With RPBE, we obtain for Si substituting for Ti at the coincidence interface of C54 TiSi2(001) with N-terminated TiN(111) (one antisite atom per 1.38 nm², matched at 7:19 surface cells, rotated by 4.2°, TiN strained by -3.1% and -3.6%, with a the shortest axis and c the longest) (remark: the same calculation in r2SCAN missed its lab check; an idealized interface, with no sites tried inside the TiN; may depend strongly on the coverage; the fracture surfaces are metastable; the host has moments that may be an artifact; the conductor would break within itself first) a Rice–Wang ΔW per antisite atom segregated to the TiN fracture surface (negative if embrittling) of -3.29 eV.
Calculations on Al substituting for Sc at the coincidence interface of Al3Sc(111) with Ru(0001) (one antisite atom per 0.87 nm², matched at 3:13 surface cells, rotated by 16.1°, Ru strained by 2.7% and 2.7%) with r2SCAN (remark: this method missed its lab check; an idealized interface, with no sites tried inside the Ru; the conductor would break within itself first) yield an antisite-induced change in work of separation (Rice–Wang, per atom, antisite on the Ru fracture surface, negative if embrittling) of 0.62 eV and a change in the work of separation per area (antisite atom on the Ru fracture surface) of 0.11 J/m².